Computed values

Task: estimate the r²SCAN result for LaTa7O19 (space group P-6c2).
Answer: occupation n_2p per O atom 4.9 and band center ε_2p − E_VBM of occupied O states -2.39 eV

Q: What does r²SCAN give for orthorhombic HfNi5 (space group Cmmm)?
A: The atomic volume is 11.9 Å3/atom.